Simulation summary

Within PET-OMat-S (machine-learned potential), a neutral Ir-on-Cr antisite defect (Ir_Cr) in CrIrTi2 (P4/mmm) (pure-element reservoirs, 32-atom supercell) is found to have a defect formation energy of -1.96 eV.
A neutral Mn vacancy (V_Mn) (3-fold site) in C2Mn3Zn (P6_3/mmc) (pure-element reservoirs, 48-atom supercell) was studied in MACE-MPA-0 (machine-learned potential), where its defect formation energy equals 2.01 eV.
Within r2SCAN+SOC, a neutral Al vacancy (V_Al) (site 3 of 3) in Al5Rh4Ti (P4/mmm) (pure-element reservoirs, 40-atom supercell) (remark: doubtful: it includes the strain energy of another functional's geometry) is found to have a defect formation energy of 2.86 eV.
Within r2SCAN-L, a neutral Y vacancy in Mg5Y (R32) (24-atom cell, Mg-rich) is found to have a defect formation energy of 0.86 eV.
A neutral N-on-Si antisite defect (N_Si) in CaNRhSi (P4/nmm) (pure-element reservoirs, 32-atom supercell) was studied in DFT-r2SCAN, where its defect formation energy equals 3.64 eV.
A neutral Ag vacancy (V_Ag) in AgCl6Cs2Lu (Fm-3m) (pure-element reservoirs, 40-atom supercell) was studied in DFT-PBEsol (remark: doubtful), where its defect formation energy equals 1.01 eV.
Within DFT-r2SCAN, a neutral Pd vacancy (V_Pd) (next to 2 Ga, 2 Ge and 7 Pd) in Ga2GePd8 (Immm) (pure-element reservoirs, 33-atom supercell) is found to have a defect formation energy of 0.67 eV.
A neutral Cl-on-Br antisite in Cs2RuCl2Br4 (I4/mmm) (36-atom cell, from the pure elements) was studied in SevenNet-0+D3(BJ) (machine-learned potential) (remark: doubtful: it relaxed to a cell whose proportions differ from the given one's by over 8%), where its defect formation energy equals -0.28 eV.
A neutral La-on-Ba antisite defect (La_Ba) in Ba2LaO6Ru (P-1) (pure-element reservoirs, 30-atom supercell) was studied in DFT-HSE06 (remark: not the ground state; doubtful: it includes the strain energy of another functional's geometry), where its defect formation energy equals -1.09 eV.
The neutral H interstitial (H_i) in HfO8SnZn4 (P2/m) (pure-element reservoirs, 28-atom supercell) was studied in DFT (LDA) (remark: doubtful: it includes the strain energy of another functional's geometry), where its defect formation energy equals -0.04 eV.
A neutral Co vacancy (V_Co) in Al6CoCu (Pmmm) (pure-element reservoirs, 32-atom supercell) was studied in DFT-r2SCAN, where its defect formation energy equals 1.27 eV.
Within vdW-DF-C09, a neutral Cu vacancy (V_Cu) in AlCuTi (I4mm) (pure-element reservoirs, 27-atom supercell) (remark: doubtful: it includes the strain energy of another functional's geometry) is found to have a defect formation energy of 1.33 eV.